Calculated properties

Compound & System & Functional & Remark & Highest harmonic wavenumber of H [cm-1] & Bader charge of H [e] \\
\hline
one H trapped in an O vacancy in amorphous InGaZnO$_{4}$ & q = -1, d(H–Ga) = 1.56 Å, d$_{min}$(H···O) = 2.62 Å & r2SCAN & a learned potential made the glass; this method's wavenumbers just missed their lab check & 1917 & -0.46 \\